crystal, space group, functional, magnetic moment [Bohr magnetons per atom]
Ag1 Rb1 S1, "Cmcm, No. 63", r²SCAN+rVV10, 0.0
CuHg4Se5, I-4m2, r²SCAN+rVV10, 0.0
Tl2Cd2TeO6, C2/m, r²SCAN+rVV10, 0.0
Ca2CoGa4Ge2, I4/mmm, DFT (r2SCAN), 0.0
Cu2 Sn2 Y1, "P4/nmm, No. 129", DFT (r2SCAN), 0.0
Li2 Sn1 Zn1, "F-43m, No. 216", r²SCAN+rVV10, 0.0
NaSr2BiS4, Cmmm, DFT (r2SCAN), 0.0
double perovskite Sr2CaTeO6, -, DFT (r2SCAN), 0.0